First-principles data

hydrogenated amorphous silicon carbonitride (a-SiCN:H, 39 at.% H, Si36N22C28H54 cell), reaction Si-N + NH3 → Si-NH2 + H-N of one molecule with one Si-N bond, at one 1.77 Å bond picked as typical, with the attacked Si bonded to 1 N and 3 C, and the leaving N to 3 Si at angles of 113° and 119° to the bond, with the molecule beside it, before it reacts
functional: r2SCAN+rVV10
remark: the glass is a bond-switching model
distance from the attacked Si to the leaving N: 1.77 Å
distance from the attacked Si to the molecule's N: 5.54 Å
distance from the molecule's N to the transferred H: 1.02 Å
distance from the leaving N to the transferred H: 5.22 Å

gas-phase dissociative electron attachment e⁻ + MoO2MeCl → MoO2Me + Cl⁻
functional: PBE0-D3(BJ)//ωB97X-D3(BJ)
remark: not checked against measurements
thermochemical threshold energy at 0 K: 0.99 eV

Sn-doped 4H-SiC (P6₃mc, 1.0×10²¹ cm⁻³, 2.08% of C sites substituted), periodic array of neutral dopants, site beside 4 Si (hexagonal), at the undoped r2SCAN lattice, site symmetry 3m, no spin-orbit coupling
functional: HSE06 on r2SCAN geometries
remark: not checked against measurements
calculated band gap of the undoped host: 3.136 eV

aqueous cleavage of the P-O bond of [PH(O)2-OCH2CH3]⁻ by OH⁻, 3 further explicit waters, etchant at 1 mol/L, associative path
functional: DLPNO-CCSD(T)/CBS//B3LYP-D4 plus ωB97M-V/SMD solvation
remark: this method missed its lab check; continuum solvation is poor at so high a charge
Gibbs energy of the reactant complex relative to the separated reactants (25 °C): 28.2 kJ/mol
Gibbs energy of the intermediate relative to the separated reactants (adduct, 25 °C): 125.7 kJ/mol
Gibbs energy of the product complex relative to the separated reactants (25 °C): -20.3 kJ/mol